Computed values

Formula; Space group; Functional; net magnetic moment μ [μ_B/atom]
Ge₃As₂O₉; P6₃/m; HSE06+D3; 0.0